r2SCAN+rVV10 run on 6-layer WS2 with AbA BcB AbA BcB AbA BcB stacking, site order: bottom to top, uppercase = anion (remark: not checked against measurements) finished: interlayer binding energy (per interface) = 22.39 meV/Å²
transition-state theory on HSE06-D3(BJ)//r2SCAN+rVV10 run on amorphous Si3N4 film surface with NH2 and NH site densities of 4.3 and 4.3 nm⁻², respectively, tetraisopropoxohafnium adsorbed on a full inhibitor layer of acetylacetone (enol) (bound by Hacac + NH2* → C5H7O2* + NH3; 3.4 per nm²), A = 1.16 nm² per cell (remark: not checked against measurements; crowded by its periodic images; one patch of a glass that a learned potential made; the slab has a lower form; with estimated vibrations) finished: Arrhenius activation energy of molecular desorption (250 °C) = 1.29 eV, log10 of the rate constant of molecular desorption in s⁻¹ (150 °C) = 7.8, log10 of the rate constant of molecular desorption in s⁻¹ (250 °C) = 10.8, log10 of the rate constant of molecular desorption in s⁻¹ (350 °C) = 12.8
r2SCAN + one-dimensional multiphonon theory with HSE06 coupling run on monoclinic ZrO2 (space group P2_1/c), Te at the O position, oxygen site having 4 zirconium neighbours, mean distance 2.21 Å, excess of spin-up over spin-down worth 1 μB at charge +5 and 0 μB at charge +4, charge +4 relaxed to a metastable form (remark: it has rearranged away from the named sites; one charge is never the lowest (negative U); an unsure charge correction; the host also self-traps holes; the repulsion is overstated; depends on where the coupling is taken; such values missed their lab check badly, and real capture can be far faster) finished: direct multiphonon capture cross-section at 300 K (hole capture at charge +4) = 3.5e-22 cm²
DFT-LDA run on wurtzite-type Al0.75Sc0.25N doped with magnesium on 4.17% of the cation sites and oxygen on 4.17% of the anion sites, stress-free, Al34Sc12Mg2N46O2 SQS supercell, one configuration (remark: not checked against measurements) finished: lattice constant a = 3.210 Å, lattice constant c = 4.945 Å
r2SCAN+rVV10 run on cluster of 3 rhodium atoms on the (0001) face of α-Al2O3 fluorinated with 15.3 bridging fluorine atoms per square nanometer, prior to any reaction with the substrate (remark: this method missed its lab check; the flat form may be barely stable, or a saddle) finished: energy of the heaped or upright form less the flat-lying form = -0.12 eV
r2SCAN meta-GGA run on hydrogen interstitial (H_i) in a-In-Ga-Zn-O with In:Ga:Zn = 1:1:4, -1 charge state, Zn–OH–In hydroxyl, d(Zn–O) = 1.93 Å, d(In–O) = 2.22 Å, d(H···O) = 2.49 Å to the next O (remark: a learned potential made the glass; this method's wavenumbers just missed their lab check) finished: harmonic O-H stretch wavenumber = 3750 cm-1, O-H bond length = 0.965 Å, Bader charge of H = 0.56 e
r2SCAN+rVV10 run on amorphous HfO2 surface with 6.7 F atoms per nm², reaction F* + BuSH → SBu* + HF (BuSH = butanethiol), A = 1.19 nm² per cell (remark: one patch of a glass that a learned potential made; other bonds change too; the slab has a lower form) finished: length of the new S-Hf bond in the product = 2.74 Å
rev-vdW-DF2 run on reaction Ru(PhEt)(chd)* → Ru(cyclo[C(CHCH3)CHCHCHCHCH])(chd)* + H* on Ru(0001) precovered with 5.0 H per nm², 1.59 nm² cell, PhEt: ethylbenzene, chd: 1,3-cyclohexadiene (remark: the search may have missed a lower arrangement of the layer) finished: C-H distance in the transition state (breaking bond) = 1.47 Å, magnitude of the transition state's imaginary frequency (rigid slab) = 847 cm-1, net Bader charge on the adsorbate in the transition state = -0.16 e, zero-point correction to the forward barrier = -0.14 eV
LAK on r2SCAN geometries run on Ga-site-doped GaAs (F-43m) with 8.1×10²⁰ Zn atoms per cm³ (3.7% of that sublattice), periodic dopants in charge state q = 0, undoped lattice parameters from r2SCAN, w/o SOC (remark: not checked against measurements) finished: dopant scattering potential for holes (rms matrix element times cell volume, between states 0.64 Å⁻¹ apart and 0.34 eV from the band edge) = 35 eV Å³
optB88-vdW//r2SCAN+rVV10 run on amorphous TiO2 with 4.1 OH per nm², reaction O-H* + MoO2Br2 → O-MoO2Br* + HBr, 1.46 nm² cell (remark: r2SCAN+rVV10 missed its lab check on barriers; a higher saddle may lie on the way; a lower path may exist; one patch of a glass that a learned potential made) finished: activation barrier (from the adsorbed state) = 0.46 eV, transition-state energy (relative to the separated reactants) = -0.74 eV
transition-state theory on RPBE run on isolated Mo(ads) on biaxially strained Co(0001) (ε = −3%, compressive) (remark: not checked against measurements) finished: rate per path of hopping in the easiest direction (25 °C) = 9e+07 s⁻¹, rate per path of hopping in the easiest direction (100 °C) = 7.3e+08 s⁻¹, rate per path of hopping in the easiest direction (250 °C) = 8e+09 s⁻¹, rate per path of hopping in the easiest direction (400 °C) = 3e+10 s⁻¹
r2SCAN+rVV10 run on methylated amorphous SiO2 (a model of SiOCH), with 2.8 Si-CH3 and 1.4 OH per nm², bis(tert-butylimido)bis(dimethylamido)molybdenum adsorbed, 1.45 nm² cell (remark: not checked against measurements; one patch of a glass that a learned potential made; the slab may have a lower form) finished: molecular adsorption energy (negative if bound) = -1.07 eV
RPBE run on bcc Ta, diffusion of the Ru_Ta-V_Ta complex, path: the lowest for long-range travel (remark: the same calculation in PBEsol missed its lab check) finished: lowest principal value of the saddle's elastic dipole less the ground state's orientation average (positive if it expands the crystal) = 1.3 eV, middle principal value of the saddle's elastic dipole less the ground state's orientation average (positive if it expands the crystal) = 2.8 eV, highest principal value of the saddle's elastic dipole less the ground state's orientation average (positive if it expands the crystal) = 2.8 eV
RPBE//rev-vdW-DF2 run on incoming O atom adsorbed on Ir(111) with 3.9 CH per nm² already on the surface, in-plane cell area 1.03 nm² (remark: the same calculation in rev-vdW-DF2 missed its lab check on clean surfaces) finished: formation energy (against H2O(g) and H2(g)) = 1.11 eV, change in adsorption energy from the clean surface (positive if weaker) = 0.27 eV
PBE0-D3(BJ)//ωB97X-D3(BJ) run on GaHCl + F⁺ + 2e⁻ channel in the electron ionization of gas-phase GaHFCl (remark: not checked against measurements) finished: thermochemical threshold energy at 0 K = 22.70 eV
r2SCAN meta-GGA run on amorphous InGaZnO4 (cooled at 3 K/ps), In atom (neighbours O at 2.08, 2.14, 2.15, 2.22, 2.24 and 2.30 Å; nearest metal Zn at 2.92 Å; 4.73 Å from the defect) at an O vacancy (charge +1; the missing O was bonded to 1 Ga and 2 Zn; nearest metals Ga at 1.8 Å, Zn at 2.1 Å, Zn at 2.1 Å, Zn at 3.2 Å and Zn at 3.5 Å) (remark: not checked against measurements; a learned potential made the glass; this method's Ga and In couplings were 30 to 70% too small in two measured radicals; the isotropic part lacks core polarization; this form is never the stable one in HSE06) finished: isotropic ¹¹⁵In hyperfine coupling = 89.8 MHz, principal ¹¹⁵In hyperfine value (smallest in size) = 88.8 MHz, principal ¹¹⁵In hyperfine value (middle in size) = 89.4 MHz, principal ¹¹⁵In hyperfine value (largest in size) = 91.2 MHz
harmonic transition-state theory on r2SCAN+rVV10//rev-vdW-DF2 run on CH2C* → CH2* + C* on Si-terminated Mo5Si3(110) (remark: the same calculation in rev-vdW-DF2 missed its lab check on barriers; the barrier may be too low, as DFT didn't follow the whole path) finished: log10 of the forward rate constant in s⁻¹ (200 °C) = -5.2, log10 of the forward rate constant in s⁻¹ (300 °C) = -2.0, log10 of the forward rate constant in s⁻¹ (400 °C) = 0.2, log10 of the backward rate constant in s⁻¹ (300 °C, per site at unit coverages) = 4.3
ωB97M-V//PBE0-D3(BJ) run on gas-phase reaction WCl6 + HF → WFCl5 + HCl (remark: not checked against measurements; the barrier from the reactants' complex may be much higher) finished: activation enthalpy at 298 K (one step, from separated reactants) = 77.7 kJ/mol, Gibbs energy of activation at 298 K and 1 bar (one step, from separated reactants) = 116 kJ/mol, Gibbs energy of activation at 500 K and 1 bar (one step, from separated reactants) = 142 kJ/mol, Gibbs energy of activation at 700 K and 1 bar (one step, from separated reactants) = 168 kJ/mol
HSE06-D3(BJ)//r2SCAN+rVV10 run on (100) crystal face of the δ form of ZnCl2, ligand transfer Cl* + HCOOH → HCOO* + HCl, which hands HCOO to a top Zn atom (originally bonded to 4 Cl), surface area of 1.82 nm² per cell (remark: not checked against measurements) finished: adsorption energy before reaction (negative if bound) = -0.42 eV, reaction energy (from the separated reactants to the separated products) = 0.33 eV, reaction energy (from the separated reactants to the adsorbed products, before desorption) = 0.04 eV, desorption energy of the gaseous product = 0.28 eV
r2SCAN meta-GGA run on V_Zn + 2H complex near the amorphous Al2O3/amorphous InGaZn4O7 interface, z = 2.4 Å into amorphous InGaZn4O7, with z = 0 at interface 1 (remark: one site in one model; one charge is only metastable; the glass itself may hold the carrier; the same calculation in HSE06 missed its lab check) finished: transition level above valence band of amorphous InGaZn4O7 (+1/0) = -0.54 eV
harmonic transition-state theory on r2SCAN+rVV10//rev-vdW-DF2 run on the reaction CH3OH* → CH2OH* + H* on Mo(110) precovered with 7.1 F per nm², 1.12 nm² cell (remark: the same calculation in rev-vdW-DF2 missed its lab check on clean surfaces' barriers; the barrier may be too high, as the path starts above the reactants' lowest state; the layer rearranges into a higher form than its reference, and a lower one may exist; any barrier to entering the layer is left out) finished: log10 of the reaction probability per collision from the gas (300 °C, if the layer doesn't block it) = -3.2
r2SCAN on r2SCAN+rVV10 geometries run on (10-10) slab in vacuum with 6 cation layers cleaved from bulk wurtzite ZnO (space group P6_3mc), (2×1) surface cell of 34 Å², 1 H2O adsorbed per side (remark: not checked against measurements) finished: energy relative to the bulk wurtzite (P63mc) phase and free H2O at 0 K = 90.0 meV per cation
LDA on r2SCAN+rVV10 geometries run on zero-bias junction of FE Hf0.5Zr0.5O2(001) (Pca2_1) with Ti-terminated TiN(111) on both sides, 8 cation planes thick, ordered alloy, rock-salt TiN strained to fit the film, abrupt single-domain model, polarization counted from cubic fluorite, with 1 O added for each outermost cation at its top interface, polarized toward the top interface (remark: the same calculation in HSE06 missed its lab check; a band edge is near the Fermi level in r2SCAN+rVV10, so carriers may spill into the film) finished: electron barrier (interface that the polarization points away from) = 0.70 eV, electron barrier (interface that the polarization points toward) = 0.25 eV, hole barrier (interface that the polarization points away from) = 3.30 eV, hole barrier (interface that the polarization points toward) = 3.74 eV
r2SCAN ΔSCF on HSE06 geometries run on Si(001)–SiO2 interface model 2, Si atom (bonded to 1 O at 1.65 Å and 3 Si at 2.32 to 2.41 Å; 4.0 Å from the defect's centre; 2.7 Å into the Si from the interface) at a regular Si-Si bond with added H (charge -1; 1.6 Å into the Si from the interface) in a stack (remark: atoms' shifts narrowly missed their lab check; one small model of the interface; the frozen core made Si's shifts 12% too large in test molecules) finished: core-level Si 2p binding-energy shift (relative to the same atom without the defect) = -0.68 eV
r2SCAN+SOC run on L12 Rh3Sc, r2SCAN-optimized geometry finished: ballistic conductance per area (across the (001) plane) = 1.02 ×10¹⁵ S/m², ballistic conductance per area (across the (110) plane) = 0.965 ×10¹⁵ S/m², ballistic conductance per area (across the (111) plane) = 0.975 ×10¹⁵ S/m²
r2SCAN-D4/SMD//B3LYP-D4 run on the aqueous cleavage of the Ge-O bond of GeH(GeH3)2-OH (a cluster model of germanium) by HCl, 3 further explicit waters, etchant at 1 mol/L, its parts already together, an alternative to the lowest path found, associative path (remark: this method missed its lab check; rough, as a constrained structure stands in for a saddle) finished: Gibbs energy barrier at 25 °C (largest rise from the reactants or any minimum reached first) = 40.7 kJ/mol
PBEsol (partly with r2SCAN force constants) + T-matrix and Boltzmann transport run on zinc blende AlAs (space group F-43m), H at the As position, 1E20 defects/cm3 of charge +2, H relaxes away from the ideal site, no phonon scattering by carriers, single-mode RTA, 300 K (remark: the same calculation in r2SCAN missed its lab check on dopants that give free carriers; the defect's scattering is probably a little low) finished: phonon frequency (below which 50% of the heat is carried) = 1.2 THz, phonon mean free path (below which 50% of the heat is carried) = 280 nm
HSE06 hybrid DFT run on wurtzite AlN with Sr on 12.5% of the cation sites and Sn on 12.5% of the cation sites, stress-free, one quasi-random Al36Sr6Sn6N48 cell finished: longitudinal sound speed along c at open circuit = 8.52 km/s
r2SCAN + Boltzmann transport with a constant relaxation time run on AlAgLi2 (space group F-43m), r2SCAN-optimized geometry (remark: this method missed its lab check on Hall coefficients for a constant mean free path) finished: ordinary weak-field Hall coefficient at 295 K (negative if electron-like) = 0.738 ×10⁻¹⁰ m³/C
r2SCAN meta-GGA run on amorphous oxide with a metal composition of In:Ga:Zn = 2:1:1, O atom (bonded to 1 In, 1 Ga and 1 Zn; to 2 In, 1 Ga and 1 Zn without the defect; 2.46 Å from the defect) at an O vacancy holding one H (charge +1; as H on metal; the missing O was bonded to 1 In, 1 Ga and 1 Zn; nearest metals Ga at 1.7 Å, Zn at 2.1 Å, In at 2.1 Å, In at 3.6 Å and In at 3.8 Å) (remark: such values missed their lab check; a learned potential made the glass) finished: quadrupole coupling C_Q of ¹⁷O = 4.29 MHz, field-gradient asymmetry η = 0.44
binary-encounter-Bethe (BEB) theory on Hartree-Fock orbitals with an ωB97M-V threshold run on gaseous TiCpBr2, name: dibromo(cyclopentadienyl)titanium (remark: not checked against measurements; Hartree-Fock's electronic state may differ from DFT's) finished: total electron-impact ionization cross section at 8 eV = 0.0102 Å², total electron-impact ionization cross section at 10 eV = 0.514 Å², total electron-impact ionization cross section at 12 eV = 1.58 Å², total electron-impact ionization cross section at 15 eV = 4.58 Å², total electron-impact ionization cross section at 20 eV = 9.41 Å², total electron-impact ionization cross section at 30 eV = 15.8 Å²
r2SCAN + defect scattering theory run on W (space group Im-3m), Cu substitutional (remark: spin-orbit coupling would change it) finished: residual resistivity in the dilute limit = 8.39 μΩ cm per at.%